First-principles data

Formula & Symmetry & Method & Volume [Å^3/atom] \\
\hline
GaSiCN & P3m1 & PET-OMat-S (machine-learned potential) & 11.0 \\